{"formula": "cyclo[CH(O)CHCHCHCH]* → CHCHCHCHCHO* on Ir(111)", "xc": "r2SCAN+rVV10//rev-vdW-DF2", "remark": "the same calculation in rev-vdW-DF2 missed its lab check", "barrier height from the adsorbed reactant to the transition state [eV]": 0.79}
{"formula": "reaction Mo(CH2CHCH2)(Cp)* → Mo(Cp)* + CH2CHCH2* on Mo(321)", "xc": "r2SCAN+rVV10//rev-vdW-DF2", "remark": "the same calculation in rev-vdW-DF2 missed its lab check", "barrier height from the adsorbed reactant to the transition state [eV]": 1.22}
{"formula": "reaction CoCp(CO)2* → Co(cyclo[CCHCHCHCH])(CO)2* + H* on Si-terminated CoSi2(111)", "xc": "r2SCAN+rVV10//rev-vdW-DF2", "remark": "the same calculation in rev-vdW-DF2 missed its lab check", "barrier height from the adsorbed reactant to the transition state [eV]": 0.64, "E_a,app (from the gas-phase reactant) [eV]": -0.98}
{"formula": "CH3NH(ads) → CH3(ads) + NH(ads) on Ru(10-15)", "xc": "optB88-vdW//rev-vdW-DF2", "remark": "the same calculation in rev-vdW-DF2 missed its lab check", "barrier height from the adsorbed reactant to the transition state [eV]": 1.58}
{"formula": "reaction HCl* → Cl* + H* on Al/Ni-terminated NiAl(110) precovered with 8.5 Cl per nm²", "case": "simulation cell of 0.94 nm² in the surface plane", "xc": "optB88-vdW//rev-vdW-DF2", "remark": "the same calculation in rev-vdW-DF2 missed its lab check on clean surfaces' barriers; the barrier may be too high, as the path starts above the reactants' lowest state", "barrier height from the adsorbed reactant to the transition state [eV]": 1.11, "reverse barrier referenced to the products adsorbed separately [eV]": 0.92, "E_a,app (from the gas-phase reactant) [eV]": 0.92, "ΔE_TS relative to the clean surface (gas-phase reference for both) [eV]": 1.00}
{"formula": "reaction Rh(CH2CHCHCH2)(Cp)* → Rh(CH2CHCCH2)(Cp)* + H* on Rh(211) precovered with 11.2 H per nm²", "case": "simulation cell of 1.78 nm² in the surface plane", "xc": "RPBE//rev-vdW-DF2", "barrier height from the adsorbed reactant to the transition state [eV]": 0.64, "E_a,app (from the gas-phase reactant) [eV]": 0.60}
{"formula": "IrH(PF3)2* decomposition to IrH(PF3)* + PF3* on an Si-terminated IrSi(011) slab with axes labelled so that b < a < c", "xc": "RPBE//rev-vdW-DF2", "barrier height from the adsorbed reactant to the transition state [eV]": 1.43}
{"formula": "CH3CH2CH2(ads) → CH3CHCH2(ads) + H(ads) on Si-terminated tetragonal MoSi2(112)", "xc": "optB88-vdW//rev-vdW-DF2", "remark": "the same calculation in rev-vdW-DF2 missed its lab check; the barrier may be too low, as DFT didn't follow the whole path", "barrier height from the adsorbed reactant to the transition state [eV]": 1.77}
{"formula": "the reaction CNH2* → NH2* + C* on N/Ti-terminated TiN(100)", "xc": "r2SCAN+rVV10//rev-vdW-DF2", "remark": "the same calculation in rev-vdW-DF2 missed its lab check", "barrier height from the adsorbed reactant to the transition state [eV]": 0.59}
{"formula": "SiF2I* → SiFI* + F* on C49 TiSi2(021) (Si-terminated, a < c < b setting)", "xc": "optB88-vdW//rev-vdW-DF2", "remark": "the same calculation in rev-vdW-DF2 missed its lab check; a pose with a barely broken bond is lower", "barrier height from the adsorbed reactant to the transition state [eV]": 0.74}
{"formula": "the reaction SiClF3* → SiF3* + Cl* on Ni/Si-terminated NiSi(111)", "xc": "optB88-vdW//rev-vdW-DF2", "remark": "the same calculation in rev-vdW-DF2 missed its lab check", "barrier height from the adsorbed reactant to the transition state [eV]": 0.50, "E_a,app (from the gas-phase reactant) [eV]": 0.13}